Calculated properties

| compound | space group | case | functional | remark | result | experimental value |
|---|---|---|---|---|---|---|
| FeMn2Ti3 | P4/mmm, #123 | - | DFT-PBEsol | - | net magnetic moment 0.19 μB/atom | - |
| Y4Se3O4 | Amm2 | on the lattice of La4Se3O4 | PBEsol0 | doubtful: the k-mesh, or the interpolation on it, may be too coarse | calculated band gap 2.60 eV | - |
| NaTi2BiO6 | R3 | - | DFT-PBEsol | - | formation energy -2.50 eV/atom | - |
| GaIn4Sb3Te3 | Pmm2, #25 | - | LAK | doubtful: it includes the strain energy of another functional's geometry | energy of mixing from Ga5Sb3Te3 and In5Sb3Te3 in the Pmm2 structure -1.277 meV/atom | - |
| Bi2CdSrCs2 | P-4m2, #115 | - | DFT (r2SCAN) | - | density 5.572 g/cm³; mean distance to the nearest neighbour 3.512 Å; lattice constant a 5.346 Å; lattice constant c 9.215 Å; mean distance from the Cd site to its 4 nearest neighbours 3.249 Å | - |
| HfRhIrSn | F-43m | - | hybrid DFT (HSE06) | - | lowest optical phonon at the zone centre (negative if imaginary) 37.45 cm⁻¹ | - |
| L10 IrV | P4/mmm, #123 | +0.5% (100) biaxial strain | revTPSS | - | density of states within about 0.2 eV of the Fermi level 1.071 states/eV per atom; mean Fermi velocity 4.534 10⁵ m/s; energy relative to the unstrained cell 1.145 meV/atom; mean in-plane stress, positive in tension 3.025 GPa | - |
| SrO | P6_3/mmc, #194 | - | DFT (r2SCAN) | - | mean lattice thermal conductivity at 300 K 8.905 W/(m K); lattice thermal conductivity across the c axis at 300 K 8.501 W/(m K); lattice thermal conductivity along the c axis at 300 K 9.713 W/(m K); mean lattice thermal conductivity at 300 K with a single isotope of each element 8.933 W/(m K) | SrO (Fm-3m): thermal conductivity = 10 W/(m K) (ceramic, 298 K); SrO (rocksalt, Fm-3m): thermal conductivity = 0.12 W/(cm K) (298 K) |
| AgAu4Ti | C2/m, #12 | keeping the HfAu4Ag lattice | vdW-DF2 | - | density of states within about 0.2 eV of the Fermi level 0.794 states/eV per atom | - |
| Ru5V2W | Fmm2, #42 | - | hybrid DFT (HSE06) | - | volume 13.6 Å³/atom | - |
| Al2Ga3AsSb4 | R3m, #160 | - | DFT (r2SCAN) | - | density of states within about 0.2 eV of the Fermi level 0.027 states/eV per atom | - |
| AgNa2AsO4 | I-4, #82 | - | r2SCAN+D3(BJ) | - | calculated smallest direct gap 2.031 eV | - |
| PtRh2Ir | I-4m2, #119 | - | TM | - | volume 14.1 Å³/atom | - |
| In2SrBa2As2P2 | Cm, #8 | - | DFT-PBEsol | - | shear modulus (Hill average) 22.52 GPa; Young's modulus (Hill average) 57.37 GPa; highest zone-centre vibration of the computed cell 286.3 cm⁻¹; energy of mixing from Ba2SrIn2As4 and Ba2SrIn2P4 in the C2/m structure 3.929 meV/atom; Poisson's ratio (Hill average) 0.274; longitudinal speed of sound in a polycrystal 3.703 km/s | - |
| Y3C | R-3m, #166 | - | DFT (LDA) | - | formation energy -0.18 eV/atom | - |
| Ni4MoReTi6 | I4/mmm, #139 | - | DFT (r2SCAN) | - | volume 14.1 Å³/atom | - |
| GaAl3GeO8 | Cm, #8 | - | DFT (r2SCAN) | - | hole mass (harmonic mean over directions) 4.292 m_e; highest zone-centre vibration of the computed cell 897.7 cm⁻¹; energy of mixing from Ga4GeO8 and Al4GeO8 in the C2/m structure 8.257 meV/atom | - |
| CaCuPtSi2 | I-4m2 | -1.2% biaxial strain in the (001) plane | vdW-DF3-opt1 | - | density of states within about 0.2 eV of the Fermi level 0.461 states/eV per atom; energy relative to the unstrained cell 2.793 meV/atom; mean in-plane stress, positive in tension -1.887 GPa | - |
| SrBiSbSnO6 | R3, #146 | - | DFT (r2SCAN) | doubtful: the cell is unstable against strain in DFT | bulk modulus 29 GPa | - |
| InAlSi2S6 | Cm, #8 | [100] axis strained uniaxially by +1.2% | rVV10 | - | energy relative to the unstrained cell 0.421 meV/atom; uniaxial stress, positive in tension 0.503 GPa | - |
| rhombohedral NbKO3 | R3m, #160 | strained +1.5% in shear between [11-20] and [1-100] | DFT-PBEsol | - | lowest optical phonon at the zone centre (negative if imaginary) 171.2 cm⁻¹; mean electronic relative permittivity 5.523; long-wavelength refractive index (mean over directions) 2.350 | unstrained NbKO3 (Amm2): electronic permittivity = 4.5 (single crystal, at 1060 nm, square of refractive index at 1.06 um), refractive index = 2.3 |
| In2Ir2B | Immm, #71 | pressurized to 1.5 GPa | MACE-MPA-0 (machine-learned potential) | - | lowest optical phonon at the zone centre (negative if imaginary) 80.50 cm⁻¹ | - |
| SnNi3N | Pm-3m, #221 | +1.5% (111) biaxial strain | hybrid DFT (HSE06) | - | calculated band gap 0.00 eV | - |
| Ga2Zn2S5 | P-3m1, #164 | - | optB88-vdW | - | calculated smallest direct gap 0.865 eV | - |